Q: What does vdW-DF3-opt2 give for Ti₄NiAl₇ [Immm]?
A: The density of states within about 0.4 eV of the Fermi energy is 0.567 states/eV per atom.

Q: What does r²SCAN give for TaPd9In2 [I4/mmm]?
A: The density of states within about 0.4 eV of the Fermi energy is 0.361 states/eV per atom.

Q: What does PET-OMat-S (machine-learned potential) give for Cu(Pd) in Fe₃PtPdNi₃ [P4mm] (1 out of 4)?
A: The energy of substitution is 0.3 eV.

Q: What does r²SCAN+D3(BJ) give for AgCrO3F [C2/m]?
A: The V/N is 14 Å^3/atom.